{"formula": "CoCu₂Ni", "sg": "No. 12", "xc": "DFT-PBEsol", "mean interatomic distance between copper and its 12 nearest neighbouring atoms [Å]": 2.482}
{"formula": "magnesium sulfate (MgSO₄)", "sg": "No. 82", "xc": "DFT-HSE06", "calculated bandgap [eV]": 7.38}
{"formula": "CaO₆SrTi₂", "sg": "No. 44", "xc": "HSE06+BSE", "Eb (lowest direct exciton) [eV]": 0.425, "refractive index at λ = 589 nm from the Bethe–Salpeter equation": 2.444}
{"formula": "MgPt₄Y", "sg": "No. 216", "xc": "DFT-HSE06", "calculated bandgap [eV]": 0.00}